{"compound": "monoclinic (P21/c) ZrO2 with Ca on 3.12% of the cation sites, compensating vacancies on 1.56% of the O sites and uncompensated vacancies on 3.12% of the O sites", "system": "stress-free, one quasi-random Zr31CaO61 cell", "method": "r2SCAN+rVV10", "remark": "only r2SCAN+rVV10 found the lowest electronic state", "cell angle beta [degrees]": 98.9, "V/N_cation [Å^3]": 35.04}